1. N16 O4 W11 (space group Cm): HSE06 formation energy from the elements -0.64 eV/atom
2. Cu2PF (space group P-1): r²SCAN+rVV10 formation energy from the elements -0.83 eV/atom
3. In3SbS4 (space group C2/m): r²SCAN+rVV10 formation energy from the elements -0.62 eV/atom
4. B3 Ta5 (space group I4/mmm): r²SCAN formation energy from the elements -0.38 eV/atom
5. Mg1 Ru3 Sb3 (space group Cm): r²SCAN+rVV10 formation energy from the elements -0.19 eV/atom
6. Ag4 Ba2 O3 (space group C2/m): r²SCAN formation energy from the elements -1.25 eV/atom
7. In1 O5 Rh1 Ti1 (space group P-1): r²SCAN+U formation energy from the elements -2.12 eV/atom
8. Be2 Cu1 Ga1 Te4 (space group I-4): r²SCAN formation energy from the elements -0.39 eV/atom
9. O8 Sn1 Sr1 Ta2 (space group C2/c), spin polarization neglected: r²SCAN+rVV10 formation energy from the elements -2.96 eV/atom
10. Ca1 Mg1 O2 (space group P2/m): r²SCAN formation energy from the elements -3.00 eV/atom
11. Ba1 C2 (space group Cmmm): r²SCAN formation energy from the elements 0.00 eV/atom [experimental value: Ba1 C2 (I4/mmm): formation enthalpy = -17.7 kcal/mol (298 K)]
12. Bi2 Nb1 Sb1 (space group C2/m): r²SCAN+rVV10 formation energy from the elements -0.04 eV/atom